Simulation summary

DFT-PBE predicts that AlGa3O6 (space group R3) has a heat of formation of -2.11 eV atom⁻¹.